Simulation summary

compound; case; theory; remark; projected weight of the lowest-energy conduction band state on layer 2 from the bottom [%]; projected weight of the lowest-energy conduction band state on layer 3 from the bottom [%]
3-layer stack of BN in Ab Bc Cb stacking; sites lettered from the bottom, anions in capitals; rev-vdW-DF2 with spin-orbit coupling; not checked against measurements; 51; 34
AbA-CaC-AbA-stacked MoSe₂/WSe₂/WSe₂ heterotrilayer (bottom layer first); sites lettered from the bottom, anions in capitals, strained to a common lattice; r2SCAN+rVV10; not checked against measurements; 0.00; 0.00
WS₂/MoS₂/WS₂ trilayer with AbA BcB CaC stacking (bottom to top); sites lettered from the bottom, anions in capitals, strained to a common lattice; HSE06 on r2SCAN+rVV10 geometries; not checked against measurements; 100; 0.00
3-layer stack of MoSi2N4 in AbBcBbA CaAbAaC AbBcBbA stacking; sites lettered from the bottom, anions in capitals; HSE06 on r2SCAN+rVV10 geometries; not checked against measurements; 0.00; 50